Computed values

When YUSi2O8 [I-4m2] is calculated with r2SCAN+U, the magnitude of the spin contribution to the uranium magnetic moment in the presence of SOC is 0.81 μ_B.
We ran r2SCAN+rVV10 on CsUS3 [P63/mmc] and found that its magnitude of the spin contribution to the uranium magnetic moment in the presence of SOC is 1.05 μ_B.
We ran r2SCAN+rVV10 on RbKNp2Cl8 [P-1] and found that its magnitude of the spin contribution to the neptunium magnetic moment in the presence of SOC is 3.54 μ_B.
When BaSc2Sb2 [I4/mmm] is calculated with r2SCAN+rVV10, the magnitude of the spin contribution to the scandium magnetic moment in the presence of SOC is 0.50 μ_B and the net spin moment μ_S from a spin-orbit calculation is 1.75 μB per formula unit.
We ran r²SCAN on Cr2Rh5Ir [Amm2] and found that its magnitude of the spin contribution to the chromium magnetic moment in the presence of SOC is 2.48 μ_B.
We ran r2SCAN+U on Mn3Fe2Sn(PO4)6 [P1] and found that its magnitude of the spin contribution to the iron magnetic moment in the presence of SOC is 3.48 μ_B and its net spin moment μ_S from a spin-orbit calculation is 5.00 μB per formula unit.
We ran r2SCAN+rVV10 on TlReBr6 [C2/c] and found that its magnitude of the spin contribution to the rhenium magnetic moment in the presence of SOC is 1.38 μ_B and its net spin moment μ_S from a spin-orbit calculation is 1.94 μB per formula unit.
When EuAg2Te2 [P-3m1] is calculated with r2SCAN+rVV10, the magnitude of the spin contribution to the europium magnetic moment in the presence of SOC is 6.89 μ_B and the net spin moment μ_S from a spin-orbit calculation is 6.98 μB per formula unit.
When Bi2CuO3(SO4) [C2/c] is calculated with r²SCAN, the magnitude of the spin contribution to the copper magnetic moment in the presence of SOC is 0.65 μ_B.
We ran r2SCAN+rVV10 on K2PuZrTe4 [P2/m] and found that its magnitude of the spin contribution to the plutonium magnetic moment in the presence of SOC is 4.88 μ_B and its magnitude of the spin contribution to the zirconium magnetic moment in the presence of SOC is 0.50 μ_B.
We ran r2SCAN+U on TlNiPuCl6 [P-31c] and found that its magnitude of the spin contribution to the nickel magnetic moment in the presence of SOC is 1.68 μ_B and its magnitude of the spin contribution to the plutonium magnetic moment in the presence of SOC is 4.56 μ_B.
When Ag3PuI2Cl6 [C2/m] is calculated with r2SCAN+U, the magnitude of the spin contribution to the plutonium magnetic moment in the presence of SOC is 3.73 μ_B and the net spin moment μ_S from a spin-orbit calculation is 3.30 μB per formula unit.
When Li8SbS6 [R-3] is calculated with r²SCAN, the magnitude of the spin contribution to the antimony magnetic moment in the presence of SOC is 0.15 μ_B.
We ran r²SCAN on Eu3Os2O10 [C2/m] and found that its magnitude of the spin contribution to the europium magnetic moment in the presence of SOC is 6.13 μ_B and its net spin moment μ_S from a spin-orbit calculation is 18.93 μB per formula unit.
When CoRh2Pt [P4/mmm] is calculated with r²SCAN, the magnitude of the spin contribution to the cobalt magnetic moment in the presence of SOC is 2.28 μ_B, the magnitude of the spin contribution to the rhodium magnetic moment in the presence of SOC is 0.58 μ_B, the magnitude of the spin contribution to the platinum magnetic moment in the presence of SOC is 0.20 μ_B and the net spin moment μ_S from a spin-orbit calculation is 3.47 μB per formula unit.
We ran r²SCAN on CePt2Sn2 [P4/nmm] and found that its magnitude of the spin contribution to the cerium magnetic moment in the presence of SOC is 1.02 μ_B and its net spin moment μ_S from a spin-orbit calculation is 1.05 μB per formula unit.